Calculated properties

formula; system; functional; result
CaMgS2; film with its surfaces parallel to the (001) planes, roughly 8 angstroms thick, using the ordered phase's crystallographic axes; r2SCAN; electron affinity 1.61 eV
antiperovskite Ni3ZnN; N-site B, 1/8 substitution; r2SCAN; "lattice constant a 3.736 Å; mean distance from the doped site to its 6 nearest neighbours 1.892 Å; change in volume per atom 0.468 %"